Simulation summary

| Crystal | Space group | Case | Method | Theoretical band gap [eV] |
|---|---|---|---|---|
| calcium platinum gold phosphide Ca$_{2}$PtAuP$_{2}$ | P$\bar{6}$m2, no. 187 | biaxial ε$_{∥}$ = +1.5%, (001) plane | HISS+SOC | 0.0 |
| magnesium mercury zinc telluride Mg$_{2}$HgZn$_{2}$Te$_{5}$ | R3m, no. 160 | at 0.5 gigapascals | PBEsol | 0.6 |
| tetragonal scheelite bismuth orthovanadate | - | - | HSE06 | 3.4 |
| intermetallic TiHfNbIr | F$\bar{4}$3m, no. 216 | - | WC | 0.0 |